Calculations on the reaction O-GaEt2* + H2O → O-GaEt(OH)* + C2H6 (co-reactant's ligand exchange; following O-H* + GaEt3 → O-GaEt2* + C2H6; the grafted Ga is bonded to one O and one OH of the surface) on hydroxylated α-Al2O3(0001), with 15.3 bridging OH per nm² (1.37 nm² cell) with r2SCAN+rVV10 yield a TS bond length of the new H-C bond of 1.43 Å, a TS bond length of the new Ga-O bond of 2.04 Å, a saddle-point distance R(O···H) of the bond broken in the reaction of 1.24 Å, a saddle-point distance R(Ga···C) of the bond broken in the reaction of 2.27 Å and a saddle-point imaginary-mode frequency (lower bound) of 1262 cm⁻¹.